DFT results

TaC in Fm-3m, free-standing 0.62 nm diameter [100] nanowire, 12 atoms per repeat, as Ta6C6, 300 K, current along the wire | r²SCAN (remark: not checked against measurements) | ballistic conductance 3.87 G₀ | ballistic conductance per cross-sectional area 1.00 ×10¹⁵ S/m² | ratio to the bulk's ballistic conductance per area 1.07 | ratio to the bulk's conductivity (at the same constant relaxation time) 0.683
Pt2Si in I4/mmm, free-standing 0.65 nm diameter [110] nanowire, 12 atoms per repeat, as Pt8Si4, 300 K, current along the wire | PBEsol + non-self-consistent spin-orbit coupling on rescaled r²SCAN geometries (remark: not checked against measurements; partly reconstructed from the ideal cut; very sensitive to the Fermi level) | ballistic conductance 1.42 G₀ | ballistic conductance per cross-sectional area 0.333 ×10¹⁵ S/m² | ratio to the bulk's ballistic conductance per area 0.646 | ratio to the bulk's conductivity (at the same constant relaxation time) 0.293
trigonal Al3Cu2 in P-3m1, No. 164, freestanding 0.61-nm-diameter nanowire oriented along the [0001] direction, 10-atom Al6Cu4 repeat unit, axial transport at 300 K | r²SCAN (remark: not checked against measurements; partly reconstructed from the ideal cut) | ballistic conductance (Fermi level shifted by -0.2 eV) 3.32 G₀ | ballistic conductance (Fermi level shifted by -0.1 eV) 0.581 G₀ | ballistic conductance (Fermi level shifted by +0.1 eV) 0.311 G₀ | ballistic conductance (Fermi level shifted by +0.2 eV) 2.48 G₀
tetragonal Al3Ti in I4/mmm, No. 139, freestanding 0.94-nm-diameter nanowire oriented along the [110] direction, Al3Ti-type (D022), 24 atoms per axial period, composition Al18Ti6, 300 K, transport along the wire | RPBE on rescaled r²SCAN geometries (remark: not checked against measurements) | ballistic conductance 3.04 G₀ | ballistic conductance per cross-sectional area 0.330 ×10¹⁵ S/m² | ratio to the bulk's ballistic conductance per area 0.690 | ratio to the bulk's conductivity (at the same constant relaxation time) 0.375 | share of the ballistic conductance in the majority spin channel 34 %
PtSi in Pnma, free-standing 1.17 nm diameter [100] nanowire, 40 atoms per repeat, as Pt20Si20, 300 K, current along the wire | PBEsol + non-self-consistent spin-orbit coupling on rescaled r²SCAN geometries (remark: not checked against measurements; partly reconstructed from the ideal cut) | ballistic conductance (Fermi level shifted by -0.2 eV) 4.55 G₀ | ballistic conductance (Fermi level shifted by -0.1 eV) 3.77 G₀ | ballistic conductance (Fermi level shifted by +0.1 eV) 4.15 G₀ | ballistic conductance (Fermi level shifted by +0.2 eV) 3.96 G₀
Os2Al3 in I4/mmm, free-standing 1.18 nm diameter [110] nanowire, 35 atoms per repeat, as Al21Os14, 300 K, current along the wire | RPBE on rescaled r²SCAN geometries (remark: not checked against measurements; partly reconstructed from the ideal cut; its moments gain little, and may vanish with more k-points) | ballistic conductance 4.33 G₀ | ballistic conductance per cross-sectional area 0.301 ×10¹⁵ S/m² | ratio to the bulk's ballistic conductance per area 0.540 | ratio to the bulk's conductivity (at the same constant relaxation time) 0.237 | share of the ballistic conductance in the majority spin channel 55 %
trigonal Al3Pt2 in P-3m1, No. 164, freestanding 0.58-nm-diameter nanowire oriented along the [2-1-10] direction, 7-atom Al4Pt3 repeat unit, axial transport at 300 K | PBEsol on rescaled r²SCAN geometries (remark: not checked against measurements; functionals differ widely on its moments) | ballistic conductance 4.99 G₀ | ballistic conductance per cross-sectional area 1.46 ×10¹⁵ S/m² | ratio to the bulk's ballistic conductance per area 3.02 | ratio to the bulk's conductivity (at the same constant relaxation time) 1.96
tetragonal NW2 in I4_1/amd, No. 141, freestanding 0.55-nm-diameter nanowire oriented along the [110] direction, 12-atom W8N4 repeat unit, axial transport at 300 K | r²SCAN (remark: not checked against measurements; partly reconstructed from the ideal cut; magnetic here, unlike the bulk, perhaps spuriously; functionals differ widely on its moments; its moments gain little, and may vanish with more k-points) | ballistic conductance (Fermi level shifted by -0.2 eV) 1.10 G₀ | ballistic conductance (Fermi level shifted by -0.1 eV) 0.459 G₀ | ballistic conductance (Fermi level shifted by +0.1 eV) 0.824 G₀ | ballistic conductance (Fermi level shifted by +0.2 eV) 0.698 G₀